DFT-r2SCAN predicts that W₅CrP₂ (P4̄m2, No. 115) has a bulk modulus B of 259 GPa. DFT-PBE gives L11 PtCu (R3̄m, No. 166) a bulk modulus B of 198 GPa. DFT-r2SCAN gives NaYF4 (P3) a bulk modulus B of 85 GPa. r²SCAN+rVV10 gives EuSnBi (I4₁/amd, No. 141) a bulk modulus B of 47 GPa. DFT-PBE gives TbReSi₂ (Cmcm, No. 63) a bulk modulus B of 128 GPa. DFT-r2SCAN gives IrAsTe (P2₁3, No. 198) a bulk modulus B of 152 GPa. DFT-PBE predicts that LiBeN (P4/nmm, No. 129) has a bulk modulus B of 125 GPa. DFT-PBE gives CaPt₃B (P4mm, No. 99) a bulk modulus B of 157 GPa. DFT-r2SCAN gives HfAuIn (F4̄3m, No. 216) a bulk modulus B of 125 GPa. DFT-r2SCAN predicts that barium tetrafluorostannate (P4/mmm, No. 123) has a bulk modulus B of 69 GPa. DFT-r2SCAN gives TiNiAs (Pnma, No. 62) a bulk modulus B of 177 GPa. DFT-r2SCAN predicts that double perovskite Sr2AlTaO6 (Fm-3m) has a bulk modulus B of 188 GPa. DFT-r2SCAN predicts that EuCdSi (P63/mmc) has a bulk modulus B of 48 GPa. DFT-r2SCAN predicts that Co₃CrO₅(OH)₃ (Pm, No. 6) has a bulk modulus B of 220 GPa. r²SCAN+rVV10 gives VReO₆ (R3, No. 146) a bulk modulus B of 55 GPa. r²SCAN+rVV10 predicts that TaF5 (I4/m) has a bulk modulus B of 35 GPa. r²SCAN+rVV10 predicts that rubidium tetrabromozincate (P2₁/m, No. 11) has a bulk modulus B of 14 GPa. DFT-r2SCAN gives RbNaMoO4 (P3) a bulk modulus B of 30 GPa. DFT-r2SCAN gives LaCoSi (I4₁md, No. 109) a bulk modulus B of 63 GPa. r²SCAN+U predicts that quadruple perovskite LaMn₃Cr₄O₁₂ has a bulk modulus B of 218 GPa. r²SCAN+U+rVV10 gives potassium manganese chloride (Pnma, No. 62) a bulk modulus B of 36 GPa. DFT-r2SCAN predicts that Mo₉H₁₁ (R3̄m, No. 166) has a bulk modulus B of 258 GPa. DFT-r2SCAN predicts that ScAg₂Ga (Fm3̄m, No. 225) has a bulk modulus B of 102 GPa. DFT-r2SCAN gives EuCuBi (P6₃/mmc, No. 194) a bulk modulus B of 48 GPa.